| crystal | space group | system | expt. | method | result |
|---|---|---|---|---|---|
| tetragonal BeSiP₂ | I4̄2d, no. 122 | - | - | DD-r2SCANH | calculated energy gap 2.01 eV |
| β-NiS | - | NSP calculation | NiS (millerite, R3m): formation enthalpy = -84.9 kJ/mol, or -0.44 eV/atom (298.15 K) | DFT-r2SCAN | ΔEf -0.45 eV atom⁻¹ |